First-principles data

formula  space group  system  method  remark  result
Zn2Hg4Se3Te3  P3m1, no. 156  Cd atom occupying a Zn lattice site (next to 4 Se), substituted fraction x = 1/6  optB88-vdW  -  calculated electronic gap between occupied and empty levels 0.000 eV
ordered Sn0.5Ge0.5S0.75Se1.25  P3m1, no. 156  neutral S antisite on the Sn site (next to 3 S and 3 Se), simulation box of 36 atoms  HSE06+D3(BJ)  -  calculated electronic gap between occupied and empty levels 0.173 eV; calculated largest gap near E_F 0.216 eV
Cu6BaSeTe6  P2, no. 3  -  SG4  -  calculated electronic gap between occupied and empty levels 0.000 eV
SnZnSc2N4  Pm, no. 6  neutral Sn vacancy, simulation box of 32 atoms  PBE0  -  calculated electronic gap between occupied and empty levels 1.506 eV; maximum local spin moment 0.703 μB
As  P-3m1  neutral N interstitial, 36-atom cell  r2SCAN+D3(BJ)  -  calculated electronic gap between occupied and empty levels 0.000 eV
Ge5Si11  Cm  neutral Si vacancy (site 3 of 11), 32-atom cell  HSE06 hybrid DFT  -  calculated electronic gap between occupied and empty levels 0.000 eV
MnBiAsO5  P-1  Cr substituting for Mn, 1 in 4  HSE06 hybrid DFT  -  calculated electronic gap between occupied and empty levels 2.406 eV; total spin magnetic moment of the cell 1 μB; maximum local spin moment 4.392 μB
InSb  P3m1, no. 156  Au atom occupying an In lattice site, substituted fraction x = 1/18  PBEsol+D3(BJ)  -  calculated electronic gap between occupied and empty levels 0.000 eV
In7P3AsSb3  Cm, no. 8  Ge atom occupying a P lattice site (site 2 of 3), substituted fraction x = 1/9  PBEsol+D3  -  calculated electronic gap between occupied and empty levels 0.000 eV
PdLa2BaO5  P4/mbm, no. 127  In atom occupying a Pd lattice site, substituted fraction x = 1/4  DFT (PBEsol)  -  calculated electronic gap between occupied and empty levels 0.000 eV
ordered In0.25Ga0.75Te  P63mc, no. 186  Sn atom occupying a Ga lattice site (site 1 of 3), substituted fraction x = 1/18  DFT-LDA  -  calculated electronic gap between occupied and empty levels 0.000 eV
Al3In3P5As  P1, no. 1  Si atom occupying an In lattice site (site 2 of 3), substituted fraction x = 1/6  r2SCAN meta-GGA  -  calculated electronic gap between occupied and empty levels 0.000 eV
GeSe2  I-42d  Pd substituting for Ge, 1 in 16  r2SCANh  -  calculated electronic gap between occupied and empty levels 0.886 eV; total spin magnetic moment of the cell 2 μB; maximum local spin moment 0.485 μB
SnPbSTe  P-1, no. 2  I atom occupying a Te lattice site (next to 4 Pb and 2 Sn), substituted fraction x = 1/8  DFT (PBEsol)  -  calculated electronic gap between occupied and empty levels 0.000 eV
α-P3N5  C2/c, no. 15  C atom occupying a N lattice site (site 2 of 3), substituted fraction x = 1/20  r2SCAN0  -  calculated electronic gap between occupied and empty levels 3.364 eV; total spin magnetic moment of the cell 1 μB; maximum local spin moment 0.428 μB
FeScLa2O6  P-1, no. 2  neutral O self-interstitial, simulation box of 30 atoms  HISS  not the ground state  calculated electronic gap between occupied and empty levels 4.368 eV; total spin magnetic moment of the cell 15 μB; maximum local spin moment 4.214 μB
AlIn5P4Sb2  P3m1, no. 156  neutral Al antisite on the Sb site (site 2 of 2), simulation box of 36 atoms  r2SCAN meta-GGA  -  calculated electronic gap between occupied and empty levels 0.000 eV
scheelite-type LuVO4  I41/a  Dy substituting for Lu, 1 in 4  r2SCAN meta-GGA  doubtful  calculated electronic gap between occupied and empty levels 0.733 eV
ZrTe5  Cmcm, no. 63  Sn atom occupying a Zr lattice site, substituted fraction x = 1/6  HSE06+D3(BJ)  -  calculated electronic gap between occupied and empty levels 0.000 eV
Zn2Sn2PSb3  C2  Cu substituting for Zn, 1 in 8  SOGGA  -  calculated electronic gap between occupied and empty levels 0.000 eV
CdHg4Te5  I-4  As substituting for Te (next to 4 Hg), 1 in 15  HSE06 hybrid DFT  -  calculated electronic gap between occupied and empty levels 0.000 eV
wurtzite ZnSe  P63mc  Cr substituting for Zn, 1 in 18  DFT (PBEsol)  -  calculated electronic gap between occupied and empty levels 0.000 eV
Ga3K  F222, no. 22  neutral K vacancy (19-fold site), simulation box of 24 atoms  DFT-LDA  -  calculated electronic gap between occupied and empty levels 0.000 eV
cubic TiS2  Fd-3m, no. 227  Cu atom occupying a Ti lattice site, 25% Cu doping  rMS-RPBEl  -  calculated electronic gap between occupied and empty levels 0.000 eV
AgSeF5  Cc, no. 9  neutral Se antisite on the Ag site, simulation box of 28 atoms  SCAN0  -  calculated electronic gap between occupied and empty levels 3.796 eV; total spin magnetic moment of the cell 3 μB; maximum local spin moment 1.797 μB
cubic InAs  F-43m, no. 216  -  vdW-DF3-opt1  -  calculated electronic gap between occupied and empty levels 0.000 eV
Cu2Mg2Ca3As4  P-3m1, no. 164  Sc atom occupying a Ca lattice site (9-fold site), substituted fraction x = 1/9  HSE06 hybrid DFT  -  calculated electronic gap between occupied and empty levels 0.000 eV
Ga2Zn3Ge3N8  P-4, no. 81  neutral Ge vacancy (site 2 of 2), simulation box of 32 atoms  HSE06 hybrid DFT  -  calculated electronic gap between occupied and empty levels 0.587 eV; total spin magnetic moment of the cell 4 μB; maximum local spin moment 0.645 μB
BaSi2  P4332, no. 212  Tl atom occupying a Si lattice site, substituted fraction x = 1/32  DFT (PBEsol)  -  calculated electronic gap between occupied and empty levels 0.000 eV
ordered Sr0.5Ca0.5CuF4  I-4, no. 82  Cr atom occupying a Cu lattice site (site 2 of 2), substituted fraction x = 1/8  DD-r2SCANH  -  calculated electronic gap between occupied and empty levels 3.765 eV; total spin magnetic moment of the cell 9 μB; maximum local spin moment 2.611 μB
TaRuFeAl  F-43m  Mn substituting for Fe, 1 in 8  HSE06 hybrid DFT  -  calculated electronic gap between occupied and empty levels 0.000 eV
ordered WS0.5Se0.5Te  P3m1, no. 156  Sb atom occupying a Te lattice site (site 1 of 2), 25% Sb doping  rev-vdW-DF2  -  calculated electronic gap between occupied and empty levels 0.000 eV